Simulation summary

r2SCAN predicts that a neutral native Ag interstitial (Ag<sub>i</sub>) in Ag<sub>3</sub>SSe<sub>3</sub>Ta (R3m, rhombohedral) (32-atom supercell, referenced to the pure elements) has a defect formation energy of 1.60 eV.
MS1 gives V7Ru (Im-3m) a mean density of states in a window of roughly ±0.4 eV centred on E<sub>F</sub> of 1.296 states/eV per atom.
HSE06 gives a Nb atom occupying a Si lattice site (NbSi) in zinc-blende Si<sub>0.5</sub>Ge<sub>0.5</sub> (on 1 of 27 sublattice sites) (remark: doubtful) a calculated width of the largest electronic gap close to E<sub>F</sub> of 0.685 eV and a calculated E<sub>gap</sub> (HOMO-LUMO) of 0.685 eV. Experimentally, Si0.5Ge0.5 (alloy, amorphous) has an optical gap of 1.43 eV (film, hydrogenated a-Si,Ge:H, about 50 at.% Ge, magnetron sputtered, Tauc plot).
r²SCAN+D3(BJ)-ATM+SOC gives ordered TiNb<sub>4</sub>Ge<sub>1.5</sub>Si<sub>1.5</sub> (P1, triclinic) a mean density of states in a window of roughly ±0.4 eV centred on E<sub>F</sub> of 0.618 states/eV per atom.
r2SCAN predicts that Ag7In2Sn (Cm) has a mean density of states in a window of roughly ±0.4 eV centred on E<sub>F</sub> of 0.283 states/eV per atom.
HSE06 predicts that the (010) surface of HgZnS2 (Cm) (7.9 Å film) has a calculated min. direct gap of 2.323 eV.
PET-OMAD-S (machine-learned potential) gives a Ru atom occupying a Sc lattice site (RuSc) in AlB2-type B<sub>2</sub>Sc (P6/mmm, hexagonal) (on 1 of 8 sublattice sites) a substitutional energy of 1.56 eV.
r2SCAN predicts that CuGe<sub>4</sub>La<sub>2</sub>NiRu<sub>2</sub> (C222, orthorhombic) has an average distance from Cu to its 4 nearest neighbors of 2.458 Å.
HSE06 gives a Bi atom occupying a Ti lattice site (BiTi) in AuH<sub>3</sub>Ti<sub>3</sub> (Pm-3n, cubic) (on 1 of 12 sublattice sites) (remark: doubtful: it includes the strain energy of another functional's geometry) a substitutional energy of 3.25 eV.
M06-SX gives tetragonal O<sub>2</sub>Zr a calculated band gap of 6.41 eV. Experimentally, O2Zr (P42/nmc) has a band gap of 5.8 eV (tetragonal).
HSE06 predicts that a (100) slab of Ir<sub>2</sub>PdSi<sub>2</sub> (P4/mbm, tetragonal) (film 17.5 angstroms in thickness) has a calculated band gap of 0.00 eV.
PBEsol predicts that a (111) slab of RhSn<sub>2</sub> (Fm-3m, cubic) (film 10.9 angstroms in thickness) has a mean density of states in a window of roughly ±0.2 eV centred on E<sub>F</sub> of 0.593 states/eV per atom.